Simulation summary

Q: What does r2SCAN+rVV10 give for a free-standing HfO2 slab (parent phase: polar orthorhombic Pca21, orientation: (101), cation layers: 8) (polar axis c, with 3 NH3 taken up on each face per 36 Å² cell) (remark: not checked against measurements; it may have no barrier to the lower form; only metastable)?
A: The projection of the mid-slab polar displacement onto its bulk direction, normalized by the bulk magnitude is 56 %, the magnitude of the in-plane cation–anion polar displacement at the film center is 0.166 angstrom and the polar displacement Δz (cation minus anion) in the central layers of the slab, toward the positive surface is 0.066 angstrom.

Q: What does r2SCAN+rVV10 give for a free-standing Hf0.5Zr0.5O2 slab (parent phase: polar orthorhombic Pca21, orientation: (011), cation layers: 8) (polar axis c, Hf and Zr in alternate planes, with 1 × (F⁻ added on the positive face and O replaced by F on the negative face) per 37 Å² cell) (remark: not checked against measurements)?
A: The projection of the mid-slab polar displacement onto its bulk direction, normalized by the bulk magnitude is 105 %, the magnitude of the in-plane cation–anion polar displacement at the film center is 0.212 angstrom and the polar displacement Δz (cation minus anion) in the central layers of the slab, toward the positive surface is 0.217 angstrom.

Q: What does r2SCAN+rVV10 give for a free-standing ZrO2 slab (parent phase: polar orthorhombic Pca21, orientation: (111), cation layers: 5) (polar axis c, with 1 NH3 taken up on each face per 46 Å² cell) (remark: not checked against measurements)?
A: The projection of the mid-slab polar displacement onto its bulk direction, normalized by the bulk magnitude is 73 %, the magnitude of the in-plane cation–anion polar displacement at the film center is 0.211 angstrom and the polar displacement Δz (cation minus anion) in the central layers of the slab, toward the positive surface is 0.067 angstrom.